Computed values

Q: What does HSE06 give for Mn substituting for B (Mn_B) in boron nitride (F-43m, cubic) (charge +1, spin 1/2, about D2d symmetry, nucleus: B with 4 N at 1.54 to 1.57 Å, 2.61 Å from the atom with the most spin, mean of 4 alike)?
A: The ¹¹B quadrupolar coupling constant CQ is 0.53 MHz, the quadrupolar asymmetry parameter ηQ is 0.69, the Voronoi spin population of the atom is 0.011 electrons, the PAW-sphere s spin population of the atom is 0.003 electrons and the p-projected spin magnetization within the atom's PAW sphere is 0.008 electrons.

Task: estimate the RPBE//r2SCAN+rVV10 result for the reaction NH3(g) + CH3* → NH2* + CH4(g) (exchange with a surface group; the molecule's H atom bonds to the surface group's C atom, and the rest of the molecule stays on the surface) at a surface Al atom next to Ga on otherwise hydrogen-covered GaN(0001) surface (H on three top atoms in four, a neighbouring Ga bears H, 1.05 nm² cell) (remark: not checked against measurements).
Answer: adsorption energy before reaction (negative if bound) -1.18 eV, energy of the separated products relative to the separated reactants -0.96 eV, energy of the adsorbed products relative to the separated reactants, before desorption -0.77 eV and E_des (product) -0.19 eV

Task: estimate the r2SCAN+rVV10 result for the reaction Ge-S + H2S → Ge-SH + H-S of one molecule with one Ge-S bond in GeS2 in the amorphous state (at one 2.15 Å bond picked for a low transition state, with the attacked Ge bonded to 3 S, and the leaving S to 2 Ge at an angle of 105° to the bond, in the product) (remark: a learned potential made the glass; the attacked bond doesn't fully break).
Answer: net atomic charge on the attacked Ge (Bader) 1.38 e, Bader effective charge of the departing S atom -0.35 e, Bader effective charge of the S atom originating from the molecule -0.44 e and QTAIM charge of the transferred H atom 0.11 e

Task: estimate the r2SCAN+rVV10 result for the reaction Mg* + F* + Hacnac(g) → Mg(acnac)* + HF(g) (acnac = 4-iminopent-2-en-2-olate) at a top Mg atom (originally bonded to 5 F) on MgF2 (110) surface (1.58 nm² cell) (remark: not checked against measurements).
Answer: reaction energy of the ligand's uptake -0.13 eV

Task: estimate the RPBE//rev-vdW-DF2 result for the reaction ZrF4* + SiH3* → ZrF3* + SiH3F* on Si-terminated ZrSi2(021) (axes c < a < b) (remark: this method puts whole depositions too far uphill).
Answer: ΔrE for separately adsorbed species 0.53 eV

Task: estimate the RPBE//r2SCAN+rVV10 result for the reaction O-H* + O-Zr(NEtMe)3* → (O)2Zr(NEtMe)2* + HNEtMe (later ligand exchange; following O-H* + Zr(NEtMe)4 → O-Zr(NEtMe)3* + HNEtMe; the grafted Zr is bonded to one O and one OH of the surface) on OH-terminated amorphous Ta2O5 (4.7 OH/nm²) (1.27 nm² cell) (remark: not checked against measurements; one patch of a glass that a learned potential made).
Answer: reaction energy including product desorption, at the best site found -0.48 eV

Task: estimate the DLPNO-CCSD(T)/CBS//B3LYP-D4 plus ωB97M-V/SMD solvation result for the conversion of NH2OH and GeH3(GeH3) to GeH2(GeH3)(ONH2) and H2 in an aqueous medium (undissociated molecules at 1 mol/L in pure water, no explicit solvent) (remark: checked against only a few measurements).
Answer: G(products) − G(reactants) at 25 °C 12.0 kJ/mol

Task: estimate the LAK on r2SCAN geometries result for an In atom (neighbours O at 2.07, 2.09, 2.12, 2.27 and 2.28 Å; nearest metal Ga at 2.97 Å; 3.85 Å from the defect) at an O vacancy holding one H (charge 0; as H on metal; the missing O was bonded to 1 In and 2 Ga; nearest metals Ga at 1.7 Å, In at 2.2 Å, Ga at 2.9 Å, Ga at 3.2 Å and Ga at 3.6 Å) in amorphous oxide with a metal composition of In:Ga:Zn = 1:4:1 (remark: a learned potential made the glass; it may ionize in a larger cell; this form is never the stable one in HSE06).
Answer: integrated s spin density within the atom's PAW sphere 0.003 electrons, p-projected spin density integrated over the atomic PAW sphere 0.000 electrons and nd↑ − nd↓ in the atom's PAW sphere 0.000 electrons